DFT results

DFT (r2SCAN) predicts that an In atom (bonded to 5 O; 3.62 Å from the defect) at an O vacancy (charge +2; the missing O was bonded to 1 Ga and 2 Zn; nearest metals Ga at 2.0 Å, Zn at 2.1 Å, Zn at 2.7 Å, Ga at 3.1 Å and Ga at 3.1 Å) in amorphous InGaZnO4 quenched at 3 K/ps (remark: such values missed their lab check, which had only other elements; a learned potential made the glass; the structure isn't a minimum in HSE06; includes a lasting rearrangement of the glass) has a nuclear quadrupole interaction constant C_Q(¹¹⁵In) of -287 MHz and an asymmetry η_Q of the quadrupole coupling tensor of 0.41.